ordered Sb2Se0.5STe1.5 [Cm] by GGA-PBE → E_mix (ref. Sb4Se3Te3 and Sb4S3Te3, both P-1) -1.613 meV atom⁻¹